Simulation summary

Formula, Space group, System, Theory, Theoretical direct band gap [eV]
BeCdZn2Te4, P-4m2, -, HSE06, 2.265
K2CaGeO4, I-4, -, vdW-DF-C09, 3.486
AgZnSO4F, C2/c, -, GW (G0W0 from r2SCAN), 5.436
ScSeF, C2/m, -, LDA, 1.530
ordered BaSe0.75Te0.25, I4/mmm, -0.5% uniaxial strain along [110], HSE06, 2.632
KMg4Sb3, R-3m, -, evGW0@r2SCAN, 1.884
CdAlSbTe, R3m, -, M08-HX, 4.047
In2TlAl2Sb5, Imm2, at 1.5 GPa, r2SCAN, 0.415
Fr2AgScBr2Cl4, I4/mmm, -, PBE0, 5.369
Ba3In2O6, I4/mmm, "+2% uniaxial strain along [110], other dimensions held", r2SCAN50, 5.637
InGa3Al4N8, P3m1, -, r2SCAN, 1.775
ordered Hg0.25Mg0.75S, P-4m2, -, HSE06@PBE, 2.855